Calculated properties

Q: What does r²SCAN+rVV10 give for a full inhibitor layer of diethyl sulfide (bound by Et2S → C2H5S* + C2H5*) on bare TiN(100) (1.78 nm² cell, 2.2 molecules per nm²) (remark: this method missed its lab check on layers' densities and losses)?
A: The mean reaction energy per molecule is -1.53 eV and the reaction energy of putting back the most weakly held molecule is -1.45 eV.

Task: estimate the DFT-r2SCAN result for Y(In) in zinc indium gallium oxide ZnInGaO4 (R3m, #160).
Answer: Bader charge of the Y atom (defect charge 0) 2.25 e

Task: estimate the r²SCAN+rVV10 result for the reaction Nb-O + H2O → Nb-OH + H-O of one molecule with one Nb-O bond in glassy Nb2O5 (one typical site, d(Nb–O) = 2 Å, ∠Nb–O–Nb = 163°, attacked Nb coordination 6 O, leaving O coordination 2 Nb, molecule not yet present) (remark: a learned potential made the glass).
Answer: Bader charge of the attacked Nb 2.87 e and Bader charge of the leaving O -1.13 e

Q: What does rev-vdW-DF2//r²SCAN+rVV10 give for the removal of one surface atom as H2O(g) on initially clean α-MoO3(010) surface after adsorption of 5.4 HF molecules per nm² (lateral cell area of 1.29 nm²) (remark: not checked against measurements; a rebuilt layer, which a real surface needn't reach; an upper bound; the slab may be too thin)?
A: The removal energy (at the easiest site found, with any ligands taken from the surface) is 0.90 eV.

Q: What does optB88-vdW//r²SCAN+rVV10 give for the reaction [C2H3O2]* + Ru(dmpd)2 → dmpd* + [C2H3O2]Ru(dmpd)* (Ru(dmpd)2 = bis(2,4-dimethylpentadienyl)ruthenium) at a full inhibitor layer of acetic acid (bound by AcOH → C2H3O2* + ½ H2; 7.6 per nm²) on Ru (0001), bare (lateral cell area: 1.57 nm²) (remark: not checked against measurements; a surface atom is drawn up, over an unknown barrier; from a constrained structure, not a true saddle; its electronic state is in doubt)?
A: The transition-state energy (relative to the separated reactants) is 7.48 eV and the activation barrier (from the adsorbed state) is 8.14 eV.

Q: What does RPBE give for Ir adatom on Ir(1 ML)/Cu(111), pseudomorphic (remark: not checked against measurements; the adatom is partly embedded, or the surface buckles under it; the added element's arrangement is assumed)?
A: The hopping diffusion barrier in the easiest direction is 0.378 eV.

Q: What does B2GP-PLYP-D3(BJ)//ωB97X-D3(BJ) give for the gas-phase ion-pair formation e⁻ + SiH2ClBr → SiH2Br⁺ + Cl⁻ + e⁻ (remark: not checked against measurements)?
A: The thermochemical threshold energy at 0 K is 8.81 eV.

Q: What does rev-vdW-DF2 give for adsorbed Si2H6 on Mo(110) with preadsorbed (CH3)3CN at 1.7 per nm² (simulation cell of 1.75 nm² in the surface plane) (remark: an adsorbed state may be short-lived; only a state on top of the layer, and a chemisorbed one may have been missed; it may split as it lands)?
A: The net Bader charge on the adsorbate is -0.01 e, the work function change on adsorption is 0.06 eV and the highest harmonic wavenumber of the adsorbate is 2162 cm-1.

Q: What does ωB97M-V/C-PCM//B3LYP-D4 give for aqueous-phase acidic hydrolysis of the silicon–nitrogen bond by H3O⁺ in silicon nitride modeled as the Si(NH2)2F-NHSiH3 cluster (6 extra explicit H2O, [etchant] = 1 M, associative pathway) (remark: this method missed its lab check)?
A: The Gibbs energy of the reactant complex relative to the separated reactants (25 °C) is -7.3 kJ/mol, the Gibbs energy of the first transition state relative to the separated reactants (Si-O forms, 25 °C) is 7.5 kJ/mol, the Gibbs energy of the first intermediate relative to the separated reactants (adduct, 25 °C) is -14.8 kJ/mol, the Gibbs energy of the second intermediate relative to the separated reactants (adduct, 25 °C) is -18.5 kJ/mol, the Gibbs energy of the third transition state relative to the separated reactants (2 H transfers, 25 °C) is -12.4 kJ/mol and the Gibbs energy of the third intermediate relative to the separated reactants (adduct, 25 °C) is -64.0 kJ/mol.

Task: estimate the HSE06 ΔSCF on r²SCAN+rVV10 geometries result for an Al atom (bonded to 3 Cl, and to O of the surface) of intact adsorbed Al2Cl6 on OH-terminated α-cristobalite SiO2(101) bearing 4.9 single Si–OH groups per square nanometer (at a coverage of 0.61/nm²) (remark: not checked against measurements; partly dissociated, with a bond stretched by over 18%; at best metastable, as a reacted form is lower).
Answer: core-level Al 2p3/2 binding-energy shift (relative to Al bonded to 4 Cl in gaseous Al2Cl6) -0.95 eV

Q: What does LAK on r²SCAN geometries give for an O atom (bonded to 3 Ga; 3.45 Å from the defect) at interstitial H (charge -1; as a hydroxyl; nearest metals Ga at 2.5 Å, Ga at 2.6 Å, Ga at 2.6 Å, Ga at 2.7 Å and Ga at 3.0 Å) in non-crystalline Ga2O3 (remark: such values missed their lab check; a learned potential made the glass; metals trap two of the electrons, and in HSE06 such forms are almost never as stable as charge +1)?
A: The quadrupole coupling C_Q of ¹⁷O is 5.70 MHz.

Task: estimate the rev-vdW-DF2 result for cyclo[C(CH2CH3)CH2CH2CHCH] adsorbed on Rh(211).
Answer: shortest bond from adsorbate H to surface Rh 1.96 Å, shortest bond from adsorbate C to surface Rh 2.10 Å and longest C-C bond length within the adsorbate 1.55 Å

Task: estimate the DFT-r2SCAN result for an O atom (neighbours Ga at 1.85 Å (which has 4 O), Ga at 1.87 Å (3 O), Ga at 2.00 Å (5 O); 2.74 Å from the defect) at an O vacancy (charge +1; the missing O was bonded to 3 Ga; nearest metals Ga at 1.6 Å, Ga at 1.9 Å, Ga at 2.7 Å, Zn at 3.2 Å and Zn at 3.2 Å) in amorphous gallium zinc oxide with an atomic Ga:Zn ratio of 1:1 (remark: not checked against measurements; a learned potential made the glass; this form is never the stable one in HSE06).
Answer: isotropic ¹⁷O hyperfine coupling -56.4 MHz, principal ¹⁷O hyperfine value (smallest in size) -39.3 MHz, principal ¹⁷O hyperfine value (middle in size) -39.8 MHz and principal ¹⁷O hyperfine value (largest in size) -90.2 MHz

Q: What does PBEsol on HSE06 geometries give for Zn on Si's site in diamond cubic Si (Fd-3m) (charge -1, spin 1/2, about Cs symmetry, nucleus: Si with 4 Si at 2.35 to 2.36 Å, 5.98 Å from the atom with the most spin)?
A: The net spin on the atom (in its Voronoi cell) is 0.021 electrons.

Task: estimate the HISS result for H(i) in aluminum nitride AlN (spin magnetic moments of 0 and 1 μB in charge states +1 and 0, respectively, metastable in charge state +1) (remark: one charge is never the lowest (negative U); one vibration describes it poorly; other motions may carry the capture; from an extrapolated curve; such barriers missed their lab check, and real ones can be far lower).
Answer: Marcus capture barrier (hole capture at charge 0) 0.11 eV

Task: estimate the ωB97M-V//PBE0-D3(BJ) result for the gas-phase reaction SiH2Cl2 + NH3 → SiH2Cl(NH2) + HCl.
Answer: reaction enthalpy at 298 K 26.6 kJ/mol, Gibbs energy of reaction at 298 K and 1 bar 26 kJ/mol, Gibbs energy of reaction at 500 K and 1 bar 25 kJ/mol and Gibbs energy of reaction at 700 K and 1 bar 24 kJ/mol

Task: estimate the HSE06 on r²SCAN+rVV10 geometries result for a Pca2_1 HfO2 (011) slab in vacuum (8 cation layers) (polar axis [001], no adsorbates, faces labeled by the initial (as-cut) polarization direction) (remark: not checked against measurements; the film left that phase as it relaxed, and what it became depends on the search).
Answer: excess energy per surface area (mean of both faces, relative to the crystal) 1.314 J/m², energy relative to the bulk monoclinic (P21/c) phase 453.1 meV per cation and vacuum level at the polarization's positive face minus that at its negative face 0.00 eV

Task: estimate the r²SCAN+rVV10 with HSE06 band edges result for Ti on B's site in h-BN (P63/mmc) (in the growth that favours it most, with chemical potentials relative to the elements of -1.98 eV for Ti and -0.72 eV for B) (remark: not converged with the cell's size; not checked against measurements).
Answer: formation energy with Fermi level at valence band top (charge +1) 1.49 eV, formation energy with Fermi level at valence band top (charge 0) 4.76 eV, formation energy with Fermi level at valence band top (charge -1) 9.13 eV, formation energy with Fermi level at valence band top (charge -2) 14.88 eV and formation energy with Fermi level in mid gap 4.25 eV

Task: estimate the r²SCAN with HSE06 band edges result for H(i) in Si2ON2 (Cmc2_1, #36) (remark: a lower state may be missing).
Answer: zero phonon line (hole capture at charge -1) 3.34 eV, relaxation energy (hole capture at charge -1) 2.02 eV, mean phonon energy (hole capture at charge -1) 57 meV, lower bound on the Huang Rhys factor (hole capture at charge -1) 35.3, classical barrier to nonradiative capture (hole capture at charge -1) 0.21 eV and emission width at 300 K (hole capture at charge -1) 0.90 eV

Task: estimate the ωB97X-D3(BJ) result for the gas-phase ligand exchange via proton transfer NbF5 + (CH3)2NNH2 → Nb(CH3N(CH3)NH)F4 + HF.
Answer: activation entropy at 298 K and 1 bar (from separated reactants, singlet path) -182.8 J/(mol K) and zero-point contribution to the activation enthalpy (from separated reactants, singlet path) -5.1 kJ/mol

Task: estimate the a collision-limit estimate on PBE0-D3(BJ) result for the gas-phase reaction ZnH(OMe) → Zn(OMe) + H (remark: not checked against measurements).
Answer: log10 of an upper bound on the high-pressure rate constant in s⁻¹ (200 °C) -19.1, log10 of an upper bound on the high-pressure rate constant in s⁻¹ (300 °C) -12.8 and log10 of an upper bound on the high-pressure rate constant in s⁻¹ (400 °C) -8.4

Q: What does r²SCAN+rVV10 give for a free-standing wurtzite (P6_3mc) ZnO(0001) slab with 6 cation layers (2×2 slab, F⁻ on the positive side and H⁺ on the negative side, each at a coverage of 2 per 36 Å²) (remark: not checked against measurements)?
A: The mean bond length in cation layer 1 (counted from the polarization's positive face) is 2.020 Å, the mean bond length in cation layer 2 (counted from the polarization's positive face) is 1.975 Å, the mean bond length in cation layer 3 (counted from the polarization's positive face) is 1.972 Å, the mean bond length in cation layer 4 (counted from the polarization's positive face) is 1.971 Å, the mean bond length in cation layer 5 (counted from the polarization's positive face) is 1.972 Å and the mean bond length in cation layer 6 (counted from the polarization's positive face) is 1.956 Å.

Q: What does DFT-r2SCAN give for wurtzite Al0.75Sc0.25N alloyed with Mg and Hf at 4.17% and 4.17% of the cation sites, respectively (single-domain, fully relaxed Al32Sc12Hf2Mg2N48 supercell, one special quasi-random structure) (remark: not checked against measurements)?
A: The elastic constant C11 is 313 GPa, the elastic constant C12 is 143 GPa, the elastic constant C13 is 128 GPa, the elastic constant C33 is 228 GPa and the elastic constant C44 is 101 GPa.

Task: estimate the binary-encounter-Bethe (BEB) theory on Hartree-Fock orbitals with an ωB97M-V threshold result for gaseous WO2Br (name: bromodioxotungsten) (remark: not checked against measurements; Hartree-Fock's electronic state may differ from DFT's).
Answer: total electron-impact ionization cross section at 70 eV 9.69 Å², total electron-impact ionization cross section at 100 eV 9.66 Å², total electron-impact ionization cross section at 200 eV 7.97 Å², total electron-impact ionization cross section at 500 eV 4.84 Å² and total electron-impact ionization cross section at 1000 eV 2.98 Å²

Q: What does B2GP-PLYP-D3(BJ)//ωB97X-D3(BJ) give for the gas-phase ion-pair dissociation e⁻ + MgF(OH) → Mg(OH)⁺ + F⁻ + e⁻ (remark: not checked against measurements)?
A: The thermochemical threshold energy at 0 K is 10.09 eV.

Task: estimate the DFT-r2SCAN result for the (Ti(Si) + N(i)) complex in 4H-SiC (4H polytype, charge -1, Cs symmetry, local vibrational mode: the 4th highest of 4, in a phonon gap).
Answer: share of the mode's kinetic energy (on a C 1.38 Å from the defect's N) 0.24, share of the mode's kinetic energy (on a nearby C) 0.14, share of the mode's kinetic energy (on the defect's N) 0.13, share of the mode's kinetic energy (on a Ti 1.82 Å from the defect's N) 0.09, share of the mode's kinetic energy (on a nearby Si, the higher in share of 2 such) 0.05 and share of the mode's kinetic energy (on a nearby Si, the lower in share of 2 such) 0.05

Task: estimate the ωB97M-V//ωB97X-D3(BJ) result for the gas-phase reaction e + AlHFCl → AlHF + Cl⁺ + 2e (remark: not checked against measurements).
Answer: thermochemical threshold energy at 0 K 18.14 eV

Task: estimate the ωB97X-D3(BJ) result for gaseous TiF3(NMe2)⁻ (doublet, anion of: (dimethylamido)trifluorotitanium).
Answer: Hirshfeld charge on the Ti atom 0.44 e, least positive Hirshfeld charge on one F atom -0.37 e, most positive Hirshfeld charge on one F atom -0.36 e, Hirshfeld charge on the dimethylamido ligand -0.34 e, Hirshfeld spin population on the Ti atom 0.90 and lowest Hirshfeld spin population on one F atom 0.01

Q: What does r²SCAN+rVV10 give for a 3-atom Mo cluster on β-Si3N4(10-10) with 4.5 NH2 and 4.5 NH per nm² (lowest form found, unreacted with the surface) (remark: this method missed its lab check; may include a change of the surface itself; rests on an intact structure that is metastable against reacting with the surface)?
A: The binding energy per atom against isolated adatoms (positive if bound) is 1.68 eV, the energy to detach one atom as an isolated adatom is 2.17 eV, the energy per atom relative to the bulk metal is 3.58 eV and the binding energy per atom against free atoms (positive if bound) is 2.41 eV.

Q: What does ωB97M-V//ωB97X-D3(BJ) give for gaseous MoCp2(OMe) (name: bis(cyclopentadienyl)(methoxo)molybdenum)?
A: The Mo 4d share of the orbital emptied by vertical ionization is 79 %, the C 2p share of the orbital emptied by vertical ionization is 14 % and the root-mean-square radius of the orbital emptied by vertical ionization is 1.5 Å.

Task: estimate the DD-RSH-CAM result for Ru(W) in tungsten oxide WO3 (P2_1/c, #14).
Answer: zero phonon line (electron capture at charge 0) 2.14 eV, relaxation energy (electron capture at charge 0) 0.99 eV, mean phonon energy (electron capture at charge 0) 84 meV, lower bound on the Huang Rhys factor (electron capture at charge 0) 11.9, classical barrier to nonradiative capture (electron capture at charge 0) 0.33 eV and emission peak if radiative (electron capture at charge 0) 1.14 eV

Task: estimate the HSE06-D3(BJ)//r²SCAN+rVV10 result for the reaction Zr* + 4 F* + 3 Al(CH3)3(g) → ZrF(CH3)3(g) + 3 AlF(CH3)2(g) at the added Zr atom (originally bonded to 6 F) on β-ZrF4(100) with one added ZrF4 unit (lateral cell area of 1.54 nm²) (remark: r2SCAN+rVV10 missed its lab check on which materials etch).
Answer: overall reaction energy per atom removed 2.58 eV